Simulation summary

| formula | space group | functional | result |
|---|---|---|---|
| tetragonal CaY₂Ag₂ | P4/mbm, tetragonal | DFT-r2SCAN | field gradient Vzz (Ag) -6.52 ×10²¹ V/m²; field gradient's asymmetry (Ag) 0.76 |
| tetragonal VFe₉Al₂ | P4/mmm, tetragonal | DFT-r2SCAN | field gradient Vzz (V) -1.21 ×10²¹ V/m²; field gradient's asymmetry (V) 0.00; quadrupole coupling size (V) 1.53 MHz; highest NQR line (V) 0.327 MHz; field gradient Vzz (Al) -0.17 ×10²¹ V/m²; field gradient's asymmetry (Al) 0.00 |